Simulation summary

Calculations on a regular Al-O bond near the interface of Al2O3 on cation-terminated In0.5Ga0.5As(001) (1.3 Å into the amorphous Al2O3 from interface 1, the upper cation-terminated (001) face of In0.5Ga0.5As against Al2O3, total charge 0, reaction: among the atoms of Al-O + HCl, a step that breaks In-Cl, O-Al, Al-O and O-H and forms As-In, O-H, Al-O and Al-Cl) with HISS (remark: one path at one site in one model; an end point may not be fully relaxed; not checked against measurements) yield a reaction energy of 1.58 eV.

Calculations on a Si dangling-bond defect (nearest neighbors: two O, one Si) near the Si0.75Ge0.25(110)/SiO2 interface with the Si0.75Ge0.25 epitaxially strained to Si (1.4 Å into the amorphous SiO2 from interface 1, total charge 0, reaction: Si-Cl + H2O → Si-OH + HCl) with r2SCAN (remark: one path at one site in one model; not checked against measurements) yield a reaction energy of -0.03 eV.